First-principles data

When Ti at the Σ9 (114)[1-10] symmetric tilt grain boundary in fcc Cu (one solute atom per 1.08 nm²) is calculated with r²SCAN (remark: not checked against measurements), the free-surface segregation energy from a substitutional site in bulk Cu (negative if bound) (solute at its most stable site on either fracture surface) is -0.17 eV.
We ran r²SCAN on Pd at the Cu/β-Si3N4 coincidence phase boundary, (111) plane of Cu against (0001) plane of β-Si3N4 (one solute per 0.50 nm² of interface, lattice-matched at 9:1 surface cells with a 0° twist, mismatch strain of -0.3% and -0.3% taken up by Si3N4) (remark: not checked against measurements; an idealized interface, with no sites tried inside the Si3N4; the conductor would break within itself first; the fracture surfaces are metastable; includes a transfer of charge that parted faces wouldn't have) and found that its free-surface segregation energy from a substitutional site in bulk Cu (negative if bound) (solute on the Si3N4 fracture surface) is 0.42 eV.
When Al at the coincidence-site interface joining Cu(001) to TiN(001) (one solute per 0.83 nm² of interface, lattice-matched at 13:9 surface cells with a 33.7° twist, mismatch strain of 1.5% and 1.5% taken up by TiN) is calculated with r²SCAN (remark: not checked against measurements; an idealized interface, with no sites tried inside the TiN), the free-surface segregation energy from a substitutional site in bulk Cu (negative if bound) (solute on the Cu fracture surface) is -0.09 eV.
We ran r²SCAN on S at the coincidence interface of Cu(111) with N-terminated WC-type TaN(0001) (one solute atom per 0.66 nm², matched at 4:3 surface cells, rotated by 30°, TaN strained by -0.6% and -0.6%) (remark: not checked against measurements; an idealized interface, with no sites tried inside the TaN; the fracture surfaces are metastable; the host has moments that may be an artifact) and found that its free-surface segregation energy from a substitutional site in bulk Cu (negative if bound) (solute on the TaN fracture surface) is -2.15 eV.
When interfacial Al at coincident Cu(111)/Ru(0001) (1 solute per 0.72 nm², 13:12 surface unit cell match, twist angle 16.1°, Ru strain -2.7% and -2.7%) is calculated with r²SCAN (remark: not checked against measurements; an idealized interface, with no sites tried inside the Ru; the conductor would break within itself first), the free-surface segregation energy from a substitutional site in bulk Cu (negative if bound) (solute on the Cu fracture surface) is -0.17 eV.
When interfacial Sn at coincident Cu(111)/w-AlN(000-1) (N-terminated) (one solute per 0.72 nm² of interface, lattice-matched at 13:9 surface cells with a 13.9° twist, mismatch strain of -2.2% and -2.2% taken up by AlN) is calculated with r²SCAN (remark: not checked against measurements; an idealized interface, with no sites tried inside the AlN; the fracture surfaces are metastable; the conductor would break within itself first), the free-surface segregation energy from a substitutional site in bulk Cu (negative if bound) (solute on the Cu fracture surface) is -1.92 eV.
When sulfur at the coherent interface between copper (111) and bilayer hexagonal BN (one solute per 0.66 nm² of interface, lattice-matched at 1:1 surface cells with a 0° twist, mismatch strain of 0.7% and 0.7% taken up by BN) is calculated with r²SCAN+rVV10 (remark: not checked against measurements; an idealized interface, with no sites tried inside the BN), the free-surface segregation energy from a substitutional site in bulk Cu (negative if bound) (solute on the Cu fracture surface) is -2.19 eV.
We ran r²SCAN on ruthenium at the coincidence-lattice interface between Cu(111) and the C-terminated (-1-1-1) face of cubic 3C-SiC (one solute per 0.72 nm² of interface, lattice-matched at 13:9 surface cells with a 13.9° twist, mismatch strain of -1.4% and -1.4% taken up by SiC) (remark: not checked against measurements; an idealized interface, with no sites tried inside the SiC; includes a transfer of charge that parted faces wouldn't have) and found that its free-surface segregation energy from a substitutional site in bulk Cu (negative if bound) (solute on the SiC fracture surface) is 0.16 eV.
We ran r²SCAN on silicon at the coincidence interface joining the (111) face of copper to the tantalum-terminated (0001) face of trigonal Ta2N (one solute per 0.72 nm² of interface, lattice-matched at 13:9 surface cells with a 13.9° twist, mismatch strain of -1.2% and -1.2% taken up by Ta2N) (remark: not checked against measurements; an idealized interface, with no sites tried inside the Ta2N; the conductor would break within itself first) and found that its free-surface segregation energy from a substitutional site in bulk Cu (negative if bound) (solute on the Cu fracture surface) is -0.42 eV.
When Sn segregant at the O-terminated Cu(111)/α-Al2O3(0001) coincidence interface (one solute per 0.72 nm² of interface, lattice-matched at 13:4 surface cells with a 13.9° twist, mismatch strain of -4.2% and -4.2% taken up by Al2O3) is calculated with r²SCAN (remark: not checked against measurements; an idealized interface, with no sites tried inside the Al2O3; the host has moments that may be an artifact; a lower, rearranged form isn't counted; the conductor would break within itself first; the fracture surfaces are metastable; the bare oxygen-rich face may have a lower form), the free-surface segregation energy from a substitutional site in bulk Cu (negative if bound) (solute on the Cu fracture surface) is -1.99 eV.
We ran r²SCAN on the Cu(111)/bcc Ta(110) CSL heterointerface containing Si (1 solute per 0.78 nm², 14:10 surface unit cell match, twist angle 10.2°, Ta strain 3.1% and -2.7%) (remark: not checked against measurements; an idealized interface, with no sites tried inside the Ta; the conductor would break within itself first) and found that its free-surface segregation energy from a substitutional site in bulk Cu (negative if bound) (solute on the Cu fracture surface) is -0.43 eV.
When Mg at the coincidence interface of Cu(111) with two sheets of graphene (one solute atom per 0.66 nm², matched at 12:13 surface cells, rotated by 16.1°, graphene strained by -1.5% and -1.5%) is calculated with r²SCAN+rVV10 (remark: not checked against measurements; an idealized interface, with no sites tried inside the graphene), the free-surface segregation energy from a substitutional site in bulk Cu (negative if bound) (solute on the graphene fracture surface) is 1.57 eV.
We ran r²SCAN on interfacial Co at coincident Cu(111)/Ti(0001) (1 solute per 0.66 nm², 4:3 surface unit cell match, twist angle 30°, Ti strain -0.6% and -0.6%) (remark: not checked against measurements; an idealized interface, with no sites tried inside the Ti; the conductor would break within itself first) and found that its free-surface segregation energy from a substitutional site in bulk Cu (negative if bound) (solute on the Ti fracture surface) is 0.10 eV.